Simulation summary

Compound & Symmetry & Theory & Conduction-band effective mass [mₑ] \\
\hline
rhombohedral MnTlNa2Cl6 & R3, No. 146 & r²SCAN+U+rVV10 & 2.30 \\